Relaxed structures from a DFT study of Si at the Σ3 (111)[1-10] symmetric tilt grain boundary (coherent twin) in fcc Al

They can include metastable forms and reference structures, such as a clean host or a free molecule. Learned potentials proposed many of the starting structures, and made any amorphous part.

A bicrystal and its third vector (Al143Si), relaxed in r2SCAN:
144
Lattice="8.4739 4.8924 0.0001 -8.4739 4.8924 -0.0001 0.0003 0.0001 27.739" pbc="T T T"
Al -2.108 1.23 0.002
Al 0.717 1.229 0.002
Al -6.345 3.676 0.002
Al -3.519 3.675 0.002
Al -0.696 3.676 0.002
Al 2.13 3.676 0.002
Al 4.954 3.676 0.002
Al -4.932 6.122 0.002
Al -2.106 6.122 0.002
Al 0.717 6.123 0.002
Al 3.542 6.121 0.002
Al -0.694 8.569 0.002
Al -0.697 0.413 2.324
Al -4.933 2.858 2.324
Al -2.108 2.859 2.325
Al 0.715 2.86 2.324
Al 3.541 2.86 2.325
Al -6.346 5.305 2.325
Al -3.52 5.305 2.325
Al -0.696 5.306 2.325
Al 2.128 5.306 2.325
Al 4.953 5.306 2.325
Al -2.108 7.752 2.324
Al 0.715 7.751 2.325
Al -3.521 2.044 4.632
Al -0.697 2.044 4.632
Al 2.128 2.044 4.632
Al -7.759 4.49 4.633
Al -4.934 4.49 4.632
Al -2.109 4.49 4.633
Al 0.716 4.49 4.632
Al 3.54 4.49 4.633
Al 6.365 4.49 4.632
Al -3.521 6.936 4.632
Al -0.697 6.936 4.632
Al 2.128 6.936 4.632
Al -2.11 1.228 6.944
Al 0.715 1.229 6.944
Al -6.346 3.674 6.944
Al -3.523 3.674 6.944
Al -0.698 3.674 6.943
Al 2.127 3.674 6.944
Al 4.952 3.674 6.944
Al -4.934 6.12 6.942
Al -2.11 6.121 6.944
Al 0.715 6.12 6.944
Al 3.539 6.119 6.943
Al -0.696 8.567 6.943
Al -0.697 0.412 9.254
Al -4.935 2.859 9.259
Al -2.111 2.859 9.254
Al 0.715 2.857 9.259
Al 3.539 2.857 9.253
Al -6.346 5.305 9.253
Al -3.524 5.305 9.253
Al -0.699 5.304 9.255
Al 2.127 5.303 9.255
Al 4.95 5.303 9.255
Al -2.112 7.75 9.259
Al 0.715 7.752 9.255
Al -3.523 2.041 11.559
Al -0.7 2.044 11.559
Al 2.129 2.041 11.569
Al -7.756 4.491 11.558
Al -4.935 4.492 11.568
Al -2.115 4.491 11.558
Al 0.712 4.49 11.559
Al 3.538 4.485 11.558
Al 6.365 4.489 11.559
Al -3.527 6.933 11.569
Al -0.697 6.936 11.559
Al 2.126 6.933 11.559
Al -2.112 1.227 13.875
Al 0.726 1.229 13.875
Al -6.341 3.683 13.875
Al -3.533 3.683 13.875
Al -0.703 3.675 13.875
Al 2.13 3.66 13.875
Al 4.945 3.66 13.875
Si -4.937 6.119 13.874
Al -2.125 6.121 13.875
Al 0.713 6.119 13.875
Al 3.537 6.116 13.875
Al -0.697 8.567 13.875
Al -3.524 2.041 16.189
Al -0.7 2.044 16.19
Al 2.129 2.041 16.18
Al -7.757 4.491 16.191
Al -4.936 4.493 16.18
Al -2.115 4.491 16.191
Al 0.712 4.49 16.189
Al 3.538 4.485 16.191
Al 6.364 4.49 16.189
Al -3.527 6.934 16.18
Al -0.698 6.936 16.19
Al 2.126 6.934 16.19
Al -0.697 0.413 18.493
Al -4.935 2.86 18.489
Al -2.111 2.86 18.493
Al 0.715 2.858 18.489
Al 3.539 2.857 18.494
Al -6.346 5.306 18.494
Al -3.524 5.306 18.494
Al -0.699 5.305 18.493
Al 2.127 5.304 18.493
Al 4.95 5.304 18.493
Al -2.112 7.75 18.489
Al 0.715 7.752 18.493
Al -2.11 1.229 20.802
Al 0.715 1.23 20.802
Al -6.346 3.675 20.802
Al -3.523 3.675 20.802
Al -0.698 3.675 20.804
Al 2.127 3.674 20.802
Al 4.952 3.674 20.802
Al -4.934 6.121 20.804
Al -2.11 6.122 20.802
Al 0.715 6.121 20.802
Al 3.539 6.12 20.804
Al -0.696 8.568 20.804
Al -3.521 2.044 23.113
Al -0.697 2.044 23.113
Al 2.128 2.044 23.114
Al -7.758 4.491 23.112
Al -4.934 4.491 23.114
Al -2.109 4.491 23.112
Al 0.716 4.491 23.114
Al 3.54 4.491 23.113
Al 6.365 4.491 23.113
Al -3.521 6.937 23.114
Al -0.696 6.937 23.114
Al 2.128 6.937 23.114
Al -0.697 0.414 25.42
Al -4.933 2.859 25.42
Al -2.108 2.86 25.42
Al 0.716 2.861 25.42
Al 3.541 2.861 25.419
Al -6.346 5.306 25.419
Al -3.52 5.306 25.419
Al -0.695 5.306 25.42
Al 2.129 5.307 25.42
Al 4.953 5.307 25.42
Al -2.107 7.753 25.42
Al 0.716 7.752 25.42

A bicrystal and its third vector (Al59Si), relaxed in r2SCAN:
60
Lattice="4.237 2.4462 0.0001 -5.6493 4.8924 0.0001 0 0.0008 27.6959" pbc="T T T"
Al 0.699 1.22 0.002
Al -3.541 3.667 0.002
Al -0.714 3.663 0.002
Al 2.11 3.666 0.002
Al -2.127 6.112 0.002
Al -2.123 2.854 2.32
Al 0.701 2.853 2.321
Al 3.526 2.853 2.321
Al -3.535 5.299 2.321
Al -0.71 5.299 2.32
Al -0.708 2.04 4.624
Al 2.117 2.039 4.623
Al -4.944 4.485 4.624
Al -2.12 4.485 4.625
Al 0.705 4.486 4.625
Al 0.709 1.226 6.934
Al -3.528 3.673 6.936
Al -0.703 3.672 6.936
Al 2.123 3.672 6.936
Al -2.115 6.12 6.936
Al -2.107 2.86 9.246
Al 0.714 2.859 9.244
Al 3.54 2.86 9.245
Al -3.523 5.306 9.244
Al -0.697 5.308 9.246
Al -2.112 4.491 11.543
Al 0.714 4.489 11.543
Al -0.694 2.041 11.552
Al 2.127 2.045 11.554
Al -4.936 4.496 11.552
Si 0.739 1.244 13.85
Al -3.525 3.694 13.85
Al -0.682 3.664 13.85
Al 2.139 3.678 13.85
Al -2.102 6.132 13.85
Al -0.693 2.041 16.147
Al 2.128 2.046 16.146
Al -4.936 4.497 16.147
Al -2.111 4.492 16.157
Al 0.714 4.49 16.157
Al -2.107 2.86 18.453
Al 0.714 2.86 18.455
Al 3.54 2.861 18.455
Al -3.523 5.307 18.455
Al -0.697 5.309 18.453
Al 0.709 1.227 20.766
Al -3.528 3.673 20.764
Al -0.703 3.673 20.764
Al 2.123 3.673 20.763
Al -2.115 6.121 20.763
Al -0.708 2.041 23.075
Al 2.117 2.04 23.076
Al -4.944 4.486 23.075
Al -2.12 4.486 23.074
Al 0.705 4.487 23.074
Al -2.123 2.855 25.379
Al 0.702 2.854 25.378
Al 3.527 2.854 25.378
Al -3.535 5.3 25.378
Al -0.709 5.3 25.379

A bicrystal and its third vector (Al23Si), relaxed in r2SCAN:
24
Lattice="2.8246 0 -0.0001 0 4.8924 0.0001 -0.0007 0.0004 27.5927" pbc="T T T"
Al 0.713 1.227 0.004
Al 2.125 3.673 0.004
Al 2.124 0.41 2.32
Al 0.712 2.855 2.318
Al 2.124 2.046 4.616
Al 0.712 4.489 4.621
Al 0.712 1.231 6.924
Al 2.124 3.675 6.929
Al 2.124 0.407 9.227
Al 0.711 2.854 9.241
Al 2.126 2.036 11.546
Al 0.712 4.501 11.522
Si 0.711 1.248 13.801
Al 2.125 3.697 13.801
Al 2.126 2.037 16.056
Al 0.713 4.501 16.079
Al 2.124 0.408 18.374
Al 0.711 2.855 18.36
Al 0.711 1.232 20.676
Al 2.124 3.675 20.672
Al 2.124 2.046 22.984
Al 0.711 4.489 22.98
Al 2.124 0.41 25.281
Al 0.712 2.855 25.282
